First-principles data

An In atom (with a share of the trapped electrons; neighbours O at 2.14, 2.21, 2.25, 2.35 and 2.48 Å; nearest metal In at 2.84 Å; 2.5 Å from the defect) at interstitial H (charge -1; as a hydroxyl; nearest metals In at 2.5 Å, In at 2.5 Å, Zn at 2.5 Å, In at 2.6 Å and In at 2.7 Å) in a-InGaZnO (In:Ga:Zn = 5:1:3) was studied in HSE06 on r²SCAN geometries (remark: such values missed their lab check, which had only other elements; a learned potential made the glass; it may ionize in a larger cell; metals trap two of the electrons, and in HSE06 such forms are almost never as stable as charge +1; includes a lasting rearrangement of the glass), where its nuclear quadrupole interaction constant C_Q(¹¹⁵In) equals -156 MHz and its EFG asymmetry parameter η equals 0.70. An In atom (bonded to 5 O; 3.84 Å from the defect) (the higher in coupling of 2 such) at an O vacancy holding one H (charge +1; as H on metal; the missing O was bonded to 1 In and 2 Ga; nearest metals Ga at 1.6 Å, In at 2.1 Å, Ga at 2.1 Å, In at 3.5 Å and Ga at 3.7 Å) in amorphous In-Ga oxide (In:Ga = 1:1) was studied in r²SCAN (remark: such values missed their lab check, which had only other elements; a learned potential made the glass), where its nuclear quadrupole interaction constant C_Q(¹¹⁵In) equals 203 MHz and its EFG asymmetry parameter η equals 0.23. Within LAK on r²SCAN geometries, an In atom (bonded to 4 O; 3.70 Å from the defect) at interstitial H (charge -1; as H on metal; nearest metals In at 1.8 Å, In at 2.3 Å, In at 2.4 Å, In at 3.6 Å and In at 3.7 Å) in amorphous In-Zn oxide (In:Zn = 5:1) (remark: such values missed their lab check, which had only other elements; a learned potential made the glass; usually not the lowest form at this charge; includes a lasting rearrangement of the glass) is found to have a nuclear quadrupole interaction constant C_Q(¹¹⁵In) of 234 MHz. Within LAK on r²SCAN geometries, an In atom (bonded to 4 O at 2.02 to 2.10 Å) in amorphous indium gallium oxide with an atomic In:Ga ratio of 3:1 (undefected host, quenched structure no. 7) (remark: such values missed their lab check, which had only other elements; a learned potential made the glass) is found to have a nuclear quadrupole interaction constant C_Q(¹¹⁵In) of 162 MHz. Within LAK on r²SCAN geometries, an In atom (bonded to 5 O; to 4 O without the defect; 3.87 Å from the defect) at an O vacancy (charge +2; the missing O was bonded to 1 In and 2 Ga; nearest metals Ga at 1.9 Å, Ga at 2.3 Å, In at 2.5 Å, In at 3.0 Å and Ga at 3.2 Å) in amorphous In-Ga-Zn oxide (In:Ga:Zn = 2:3:1) (remark: such values missed their lab check, which had only other elements; a learned potential made the glass) is found to have a nuclear quadrupole interaction constant C_Q(¹¹⁵In) of -184 MHz. An In atom (bonded to 6 O at 2.11 to 2.27 Å) in amorphous indium zinc oxide with an atomic In:Zn ratio of 2:1 (undefected host, quenched structure no. 4) was studied in r²SCAN with semicore states (remark: such values missed their lab check, which had only other elements; a learned potential made the glass), where its nuclear quadrupole interaction constant C_Q(¹¹⁵In) equals 191 MHz. An In atom (bonded to 6 O; 2.60 Å from the defect) at interstitial H (charge -1; as a hydroxyl; nearest metals In at 2.5 Å, In at 2.6 Å, In at 2.8 Å, In at 2.9 Å and In at 3.3 Å) in non-crystalline In₂O₃ was studied in LAK on r²SCAN geometries (remark: such values missed their lab check, which had only other elements; a learned potential made the glass; it may ionize in a larger cell; metals trap two of the electrons, and in HSE06 such forms are almost never as stable as charge +1), where its nuclear quadrupole interaction constant C_Q(¹¹⁵In) equals -204 MHz. An In atom (bonded to 6 O at 2.12 to 2.40 Å) in amorphous indium gallium oxide with an atomic In:Ga ratio of 2:1 (undefected host, quenched structure no. 8) was studied in LAK on r²SCAN geometries (remark: such values missed their lab check, which had only other elements; a learned potential made the glass), where its nuclear quadrupole interaction constant C_Q(¹¹⁵In) equals 140 MHz. Within r²SCAN, an In atom (bonded to 5 O and 1 H; to 6 O without the defect; 1.85 Å from the defect) at an O vacancy with one H 4.0 Å away (charge -1; as H on metal; the missing O was bonded to 2 In and 2 Zn; the metals nearest to the vacant site are Ga at 1.6 Å, In at 1.6 Å, Zn at 2.1 Å, Ga at 3.2 Å and Zn at 3.4 Å) in a-InGaZnO (In:Ga:Zn = 3:1:1) (remark: such values missed their lab check, which had only other elements; a learned potential made the glass; it may ionize in a larger cell; metals trap two of the electrons, and in HSE06 such forms are almost never as stable as charge +1) is found to have a nuclear quadrupole interaction constant C_Q(¹¹⁵In) of -135 MHz and an EFG asymmetry parameter η of 0.73. Within r²SCAN, an In atom (with a share of the trapped electrons; neighbours O at 2.14, 2.15 and 2.21 Å; nearest metal Zn at 2.75 Å; 3.14 Å from the defect) at interstitial H (charge -1; as a hydroxyl; nearest metals Zn at 2.5 Å, Zn at 2.7 Å, In at 2.8 Å, In at 2.8 Å and In at 3.0 Å) in amorphous indium zinc oxide with an atomic In:Zn ratio of 1:1 (remark: such values missed their lab check, which had only other elements; a learned potential made the glass; it may ionize in a larger cell; metals trap two of the electrons, and in HSE06 such forms are almost never as stable as charge +1) is found to have a nuclear quadrupole interaction constant C_Q(¹¹⁵In) of 306 MHz and an EFG asymmetry parameter η of 0.75. Within LAK on r²SCAN geometries, an In atom (bonded to 5 O at 2.10 to 2.18 Å) in amorphous InGaZnO4 (cooled at 3 K/ps) (defect-free, quenched sample 6) (remark: such values missed their lab check, which had only other elements; a learned potential made the glass) is found to have a nuclear quadrupole interaction constant C_Q(¹¹⁵In) of 313 MHz. An In atom (bonded to 5 O and 1 H; to 6 O without the defect; 2.14 Å from the defect) at an O vacancy holding two H (charge 0; as two H on metals; the missing O was bonded to 4 In; nearest metals In at 2.1 Å, In at 2.2 Å, In at 2.5 Å, In at 2.5 Å and Ga at 3.6 Å) in a-InGaZnO (In:Ga:Zn = 3:1:2) was studied in HSE06 on r²SCAN geometries (remark: such values missed their lab check, which had only other elements; a learned potential made the glass), where its nuclear quadrupole interaction constant C_Q(¹¹⁵In) equals 182 MHz. An In atom (bonded to 5 O at 2.11 to 2.23 Å) in a-InGaZnO (In:Ga:Zn = 1:4:1) (undefected host, quenched structure no. 4) was studied in r²SCAN with semicore states (remark: such values missed their lab check, which had only other elements; a learned potential made the glass), where its nuclear quadrupole interaction constant C_Q(¹¹⁵In) equals -166 MHz. Within r²SCAN, an In atom (bonded to 6 O; 3.90 Å from the defect) at interstitial H (charge -1; as H on metal; nearest metals In at 1.8 Å, In at 2.2 Å, Zn at 2.8 Å, In at 3.2 Å and Ga at 3.4 Å) in a-InGaZnO (In:Ga:Zn = 3:2:1) (remark: such values missed their lab check, which had only other elements; a learned potential made the glass; usually not the lowest form at this charge) is found to have a nuclear quadrupole interaction constant C_Q(¹¹⁵In) of 350 MHz and an EFG asymmetry parameter η of 0.81. An In atom (bonded to 5 O; 3.37 Å from the defect) at an O vacancy with one H 2.4 Å away (charge -1; as H on metal; the missing O was bonded to 1 In and 2 Zn; the metals nearest to the vacant site are Zn at 1.5 Å, Zn at 1.6 Å, In at 2.4 Å, Zn at 2.8 Å and Zn at 2.9 Å) in a-InGaZnO (In:Ga:Zn = 5:1:6) was studied in r²SCAN (remark: such values missed their lab check, which had only other elements; a learned potential made the glass; it may ionize in a larger cell; metals trap two of the electrons, and in HSE06 such forms are almost never as stable as charge +1), where its nuclear quadrupole interaction constant C_Q(¹¹⁵In) equals 277 MHz and its EFG asymmetry parameter η equals 0.20. Within HSE06 on r²SCAN geometries, an In atom (bonded to 6 O; 3.90 Å from the defect) at interstitial H (charge -1; as H on metal; nearest metals Zn at 1.6 Å, In at 1.9 Å, Zn at 2.1 Å, Zn at 2.6 Å and Zn at 3.2 Å) in amorphous indium zinc oxide with an atomic In:Zn ratio of 1:2 (remark: such values missed their lab check, which had only other elements; a learned potential made the glass; usually not the lowest form at this charge) is found to have a nuclear quadrupole interaction constant C_Q(¹¹⁵In) of 176 MHz.